{"formula": "amorphous InGaZnO_x (In/Ga/Zn molar ratio 5/1/3)", "case": "O atom (bonded to 1 Ga and 2 Zn; 2.27 Å from the defect) at an O vacancy (charge +2; the missing O was bonded to 1 In and 3 Zn; nearest metals Zn at 2.2 Å, In at 2.2 Å, Zn at 2.3 Å, Zn at 2.3 Å and In at 2.8 Å)", "xc": "LAK on r2SCAN geometries", "remark": "such values missed their lab check; a learned potential made the glass", "¹⁷O QCC (C_Q) [MHz]": 5.09}
{"formula": "amorphous indium-zinc oxide (5:1 In:Zn)", "case": "O atom (bonded to 3 In; 3.11 Å from the defect) at interstitial H (charge +1; as a hydroxyl; nearest metals In at 2.6 Å, In at 2.7 Å, In at 2.7 Å, In at 2.8 Å and In at 2.8 Å)", "xc": "HSE06 on r2SCAN geometries", "remark": "such values missed their lab check; a learned potential made the glass", "¹⁷O QCC (C_Q) [MHz]": 5.43}
{"formula": "amorphous Ga2O3", "case": "O atom (bonded to 3 Ga at 1.84 to 1.94 Å) (the 2nd highest in coupling of 3 such), defect-free, quenched sample 5", "xc": "r2SCAN meta-GGA", "remark": "such values missed their lab check; a learned potential made the glass", "¹⁷O QCC (C_Q) [MHz]": 4.19, "electric-field-gradient (EFG) asymmetry η": 0.63}
{"formula": "amorphous gallium-zinc oxide (1:2 Ga:Zn)", "case": "O atom (bonded to 2 Ga and 1 Zn at 1.86 to 1.98 Å), non-defective cell, melt-quench realization 4", "xc": "HSE06 on r2SCAN geometries", "remark": "such values missed their lab check; a learned potential made the glass", "¹⁷O QCC (C_Q) [MHz]": 4.60}
{"formula": "a-In₂O₃", "case": "O atom (bonded to 3 In; 3.34 Å from the defect) at an O vacancy (charge +2; the missing O was bonded to 4 In; nearest metals In at 2.1 Å, In at 2.3 Å, In at 2.6 Å, In at 2.7 Å and In at 3.3 Å)", "xc": "LAK on r2SCAN geometries", "remark": "such values missed their lab check; a learned potential made the glass", "¹⁷O QCC (C_Q) [MHz]": 3.79}
{"formula": "amorphous indium-gallium oxide (3:1 In:Ga)", "case": "O atom (bonded to 3 In and 1 Ga; 3.12 Å from the defect) at interstitial H (charge +1; as a hydroxyl; nearest metals Ga at 2.2 Å, In at 2.6 Å, In at 3.0 Å, Ga at 3.1 Å and In at 3.2 Å)", "xc": "LAK on r2SCAN geometries", "remark": "such values missed their lab check; a learned potential made the glass", "¹⁷O QCC (C_Q) [MHz]": -1.81}
{"formula": "amorphous gallium-zinc oxide (1:1 Ga:Zn)", "case": "O atom (bonded to 2 Ga and 1 Zn; 3.81 Å from the defect) at interstitial H (charge +1; as a hydroxyl; nearest metals Zn at 2.4 Å, Zn at 2.5 Å, Zn at 2.5 Å, Ga at 3.0 Å and Zn at 3.0 Å)", "xc": "HSE06 on r2SCAN geometries", "remark": "such values missed their lab check; a learned potential made the glass", "¹⁷O QCC (C_Q) [MHz]": 5.20}
{"formula": "amorphous indium-zinc oxide (2:1 In:Zn)", "case": "O atom (bonded to 1 In and 3 Zn; 3.41 Å from the defect) at interstitial H (charge -1; as H on metal; nearest metals Zn at 1.7 Å, In at 1.9 Å, In at 2.7 Å, In at 3.1 Å and In at 3.2 Å)", "xc": "LAK on r2SCAN geometries", "remark": "such values missed their lab check; a learned potential made the glass; usually not the lowest form at this charge", "¹⁷O QCC (C_Q) [MHz]": 1.89}
{"formula": "amorphous InGaZnO_x (In/Ga/Zn molar ratio 3/1/1)", "case": "O atom (of a hydroxyl; neighbours Ga at 1.99 Å (which has 6 O), In at 2.21 Å (5 O), In at 2.51 Å (6 O); H at 0.982 Å; 0.98 Å from the defect) at interstitial H (charge +1; as a hydroxyl; nearest metals Ga at 2.4 Å, In at 2.6 Å, In at 2.7 Å, Zn at 2.8 Å and In at 3.0 Å)", "xc": "r2SCAN meta-GGA", "remark": "such values missed their lab check; a learned potential made the glass; the sign means little, as η is near 1", "¹⁷O QCC (C_Q) [MHz]": 5.32, "electric-field-gradient (EFG) asymmetry η": 0.94}
{"formula": "amorphous Ga-Zn oxide (Ga:Zn = 1:5)", "case": "O atom (bonded to 1 Ga and 2 Zn; 2.43 Å from the defect) at an O vacancy (charge +2; the missing O was bonded to 4 Zn; nearest metals Zn at 2.0 Å, Zn at 2.2 Å, Zn at 2.6 Å, Zn at 2.9 Å and Zn at 3.3 Å)", "xc": "HSE06 on r2SCAN geometries", "remark": "such values missed their lab check; a learned potential made the glass", "¹⁷O QCC (C_Q) [MHz]": 4.72}
{"formula": "amorphous In-Ga-Zn oxide (In:Ga:Zn = 2:1:3)", "case": "O atom (bonded to 2 In and 2 Zn; 3.12 Å from the defect) at an O vacancy (charge 0; the missing O was bonded to 3 In and 1 Zn; nearest metals In at 1.7 Å, Zn at 1.9 Å, In at 2.5 Å, In at 2.6 Å and In at 3.2 Å)", "xc": "HSE06 on r2SCAN geometries", "remark": "such values missed their lab check; a learned potential made the glass; includes a lasting rearrangement of the glass", "¹⁷O QCC (C_Q) [MHz]": 1.36}
{"formula": "amorphous indium-gallium oxide (1:2 In:Ga)", "case": "O atom (bonded to 2 In and 2 Ga at 1.91 to 2.17 Å), non-defective cell, melt-quench realization 4", "xc": "HSE06 on r2SCAN geometries", "remark": "such values missed their lab check; a learned potential made the glass", "¹⁷O QCC (C_Q) [MHz]": -1.66}